Simulation summary

a-HfO2 with an OH site density of 6.7 sites/nm², ZrCl4 adsorbed on a full inhibitor layer of aniline (bound by aniline + OH* → C6H6N* + H2O; 4.2 per nm²), less one molecule per cell,, simulation cell cross-section 1.19 nm² by transition-state theory on r²SCAN+rVV10 (remark: not checked against measurements; one patch of a glass that a learned potential made; with estimated vibrations) → Arrhenius activation energy of molecular desorption at 250 °C 1.67 eV, base-10 logarithm of the Arrhenius A factor for non-dissociative desorption in s⁻¹ at 250 °C 18.1, log10(k_des/s⁻¹) for molecular desorption at 150 °C -1.8, log10(k_des/s⁻¹) for molecular desorption at 250 °C 2.0, log10(k_des/s⁻¹) for molecular desorption at 350 °C 4.6